Relaxed structures from a DFT study of the gas-phase ligand exchange MoHCp(CO)3 + AlCl3 → MoCpCl(CO)3 + AlHCl2

They can include metastable forms and fragments. Learned potentials proposed many of the starting structures.

The reactants' complex (1 Al, 8 C, 3 Cl, 6 H, 1 Mo and 3 O atoms, singlet), relaxed in ωB97X-D3(BJ):
22
pbc="F F F"
Mo 0.296 -0.362 -0.429
C -1.783 0.596 -0.773
H -2.71 0.027 -0.705
C -0.976 0.773 -1.937
H -1.189 0.381 -2.931
C 0.131 1.613 -1.578
H 0.913 1.966 -2.249
C -0.003 1.95 -0.201
H 0.675 2.566 0.388
C -1.181 1.326 0.291
H -1.56 1.392 1.309
C 1.448 -1.085 -1.895
O 2.092 -1.487 -2.749
C 2.133 -0.342 0.429
O 3.174 -0.295 0.884
C -0.438 -2.221 -0.613
O -0.901 -3.257 -0.723
H 0.059 -1.166 1.092
Al -0.014 -0.64 2.747
Cl 0.79 1.276 3.141
Cl -2.104 -0.779 3.025
Cl 1.148 -2.232 3.477
